First-principles data

| formula | space group | case | functional | remark | result |
|---|---|---|---|---|---|
| CaO | - | biaxially strained by +3% in the (001) plane, cell otherwise fixed | r2SCAN+D3(BJ)-ATM | - | energy difference ΔE with respect to the unstrained lattice 20.57 meV atom⁻¹; average in-plane stress (σxx + σyy)/2 (tensile > 0) 7.377 GPa |
| SrCo2As2 | I4/mmm | +2.25% [001]/[110] shear strain | MACE-MPA-0 (machine-learned potential) | - | energy difference ΔE with respect to the unstrained lattice 0.846 meV atom⁻¹; shearing stress 0.658 GPa |
| W3Ti4MoSi8 | Pm | +0.8% isotropic strain within the (010) plane | SevenNet-l3i5 (machine-learned potential) | - | energy difference ΔE with respect to the unstrained lattice 1.398 meV atom⁻¹; average in-plane stress (σxx + σyy)/2 (tensile > 0) 1.877 GPa |
| Zr3HfO8 | Amm2 | biaxially strained by +1.5% in the (001) plane, cell otherwise fixed | MACE-MPA-0+D3(BJ) (machine-learned potential) | - | energy difference ΔE with respect to the unstrained lattice 8.901 meV atom⁻¹; average in-plane stress (σxx + σyy)/2 (tensile > 0) 8.055 GPa |
| alpha-Ga2O3 | - | -1.6% isotropic strain within the (0001) plane | MACE-MPA-0 (machine-learned potential) | - | energy difference ΔE with respect to the unstrained lattice 6.918 meV atom⁻¹; average in-plane stress (σxx + σyy)/2 (tensile > 0) -7.124 GPa |
| V2Se8I | I422 | -0.75% [110] uniaxial strain | PET-MAD-S 1.6 (machine-learned potential) | - | energy difference ΔE with respect to the unstrained lattice 0.126 meV atom⁻¹; stress along the uniaxial loading direction (positive for tension) -0.201 GPa |
| calcite-type VBO3 | - | -2.4% isotropic strain within the (0001) plane | DFT-PBEsol | doubtful | energy difference ΔE with respect to the unstrained lattice 13.61 meV atom⁻¹ |
| CuZnS2 | P-4m2 | +2% biaxial strain in the (110) plane, other dimensions held | SevenNet-l3i5 (machine-learned potential) | - | energy difference ΔE with respect to the unstrained lattice 7.089 meV atom⁻¹; average in-plane stress (σxx + σyy)/2 (tensile > 0) 2.882 GPa |
| Li4CaN2 | I41/amd | +2.4% isotropic strain within the (001) plane | DFT-PBEsol | - | energy difference ΔE with respect to the unstrained lattice 5.687 meV atom⁻¹; average in-plane stress (σxx + σyy)/2 (tensile > 0) 3.189 GPa |
| LaTa3O9 | C2/m | under uniaxial strain of +1.6% in the [001] direction, other dimensions fixed | SevenNet-0 (machine-learned potential) | - | energy difference ΔE with respect to the unstrained lattice 3.318 meV atom⁻¹; stress along the uniaxial loading direction (positive for tension) 4.526 GPa |
| SnGe3 | P3m1 | -1.2% [0001] uniaxial strain | PET-OMAD-S (machine-learned potential) | - | energy difference ΔE with respect to the unstrained lattice 1.063 meV atom⁻¹; stress along the uniaxial loading direction (positive for tension) -1.123 GPa |
| MgCdZnO3 | P3m1 | +4.5% [0001] uniaxial strain | DFT-PBE | - | energy difference ΔE with respect to the unstrained lattice 14.12 meV atom⁻¹; stress along the uniaxial loading direction (positive for tension) 7.638 GPa |
| Ga2SeS | - | sheet, +1.5% biaxial strain in its plane | PET-OMAD-S (machine-learned potential) | - | energy difference ΔE with respect to the unstrained lattice 3.711 meV atom⁻¹; mean normal membrane stress (tension positive) 1.323 N/m |
| AuCuSn2 | P-6m2 | -0.8% biaxial strain in the (0001) plane | MACE-MPA-0 (machine-learned potential) | - | energy difference ΔE with respect to the unstrained lattice 0.978 meV atom⁻¹; average in-plane stress (σxx + σyy)/2 (tensile > 0) -0.912 GPa |
| RhPtPb4 | Cmme | +2% [100] uniaxial strain | MACE-MPA-0 (machine-learned potential) | - | energy difference ΔE with respect to the unstrained lattice 2.276 meV atom⁻¹; stress along the uniaxial loading direction (positive for tension) 1.510 GPa |
| Ag2CuSn | Pmm2 | +1% isotropic strain within the (010) plane | PET-OMAD-S (machine-learned potential) | - | energy difference ΔE with respect to the unstrained lattice 1.393 meV atom⁻¹; average in-plane stress (σxx + σyy)/2 (tensile > 0) 1.141 GPa |
| Cs2TlBiBr6 | Fm-3m | -2.25% isotropic strain within the (001) plane | SevenNet-l3i5+D3(BJ) (machine-learned potential) | - | energy difference ΔE with respect to the unstrained lattice 6.373 meV atom⁻¹; average in-plane stress (σxx + σyy)/2 (tensile > 0) -1.167 GPa |
| K2TaNbO6 | Fm-3m | -1.6% isotropic strain within the (001) plane | DFT-PBE | - | energy difference ΔE with respect to the unstrained lattice 10.00 meV atom⁻¹; average in-plane stress (σxx + σyy)/2 (tensile > 0) -7.788 GPa |
| La2GeBr2 | - | 2D sheet, +0.8% in-plane biaxial strain | DFT (LDA) | - | energy difference ΔE with respect to the unstrained lattice 0.847 meV atom⁻¹; mean normal membrane stress (tension positive) 0.593 N/m |
| Co2NiSi6 | I4/mmm | -0.8% biaxial strain in the (110) plane | PET-OMAD-S (machine-learned potential) | - | energy difference ΔE with respect to the unstrained lattice 1.347 meV atom⁻¹; average in-plane stress (σxx + σyy)/2 (tensile > 0) -2.111 GPa |
| Tl4O3 | - | 2D sheet, -2% in-plane biaxial strain | PET-MAD-S 1.6 (machine-learned potential) | - | energy difference ΔE with respect to the unstrained lattice 2.107 meV atom⁻¹; mean normal membrane stress (tension positive) -1.063 N/m |
| zincblende AlP | - | +3% isotropic strain within the (111) plane | PET-OMat-S (machine-learned potential) | - | energy difference ΔE with respect to the unstrained lattice 20.65 meV atom⁻¹; average in-plane stress (σxx + σyy)/2 (tensile > 0) 5.051 GPa |
| Ti2SiGeO8 | Immm | +0.5% isotropic strain within the (001) plane | PET-MAD-S 1.6 (machine-learned potential) | - | energy difference ΔE with respect to the unstrained lattice 1.081 meV atom⁻¹; average in-plane stress (σxx + σyy)/2 (tensile > 0) 3.576 GPa |
| LaLuO3 | C2/m | +1% uniaxial strain along [100] | MACE-MPA-0+D3(BJ) (machine-learned potential) | - | energy difference ΔE with respect to the unstrained lattice 0.508 meV atom⁻¹; stress along the uniaxial loading direction (positive for tension) 1.125 GPa |
| GaAl6N7 | R3m | +1% isotropic strain within the (0001) plane | SevenNet-l3i5+D3(BJ) (machine-learned potential) | - | energy difference ΔE with respect to the unstrained lattice 3.144 meV atom⁻¹; average in-plane stress (σxx + σyy)/2 (tensile > 0) 4.676 GPa |
| rutile-type VF2 | - | +1% isotropic strain within the (001) plane | MACE-MPA-0 (machine-learned potential) | - | energy difference ΔE with respect to the unstrained lattice 0.846 meV atom⁻¹; average in-plane stress (σxx + σyy)/2 (tensile > 0) 1.013 GPa |
| NaBiS2 | R-3m | -0.8% isotropic strain within the (0001) plane | DFT-PBE | - | energy difference ΔE with respect to the unstrained lattice 1.024 meV atom⁻¹; average in-plane stress (σxx + σyy)/2 (tensile > 0) -0.760 GPa |
| Cu2InGaSe4 | I-4 | +4.5% [001]/[100] shear strain | DFT-PBEsol | - | energy difference ΔE with respect to the unstrained lattice 5.036 meV atom⁻¹; shearing stress 1.584 GPa |
| CdZrO3 | R3c | -0.5% isotropic strain within the (10-10) plane | MACE-MPA-0+D3(BJ) (machine-learned potential) | - | energy difference ΔE with respect to the unstrained lattice 0.464 meV atom⁻¹; average in-plane stress (σxx + σyy)/2 (tensile > 0) -1.113 GPa |
| trigonal Te | P3121 | +1% [1-100] uniaxial strain | PBE+D3(BJ) | - | energy difference ΔE with respect to the unstrained lattice 0.344 meV atom⁻¹; stress along the uniaxial loading direction (positive for tension) 0.314 GPa |
| Ag3Ni2In | P-6m2 | -1% isotropic strain within the (0001) plane | SevenNet-l3i5 (machine-learned potential) | - | energy difference ΔE with respect to the unstrained lattice 1.385 meV atom⁻¹; average in-plane stress (σxx + σyy)/2 (tensile > 0) -1.403 GPa |
| Zn2SSe | P3m1 | +2% isotropic strain within the (0001) plane | Stillinger-Weber (force field) | - | energy difference ΔE with respect to the unstrained lattice 7.033 meV atom⁻¹; average in-plane stress (σxx + σyy)/2 (tensile > 0) 2.591 GPa |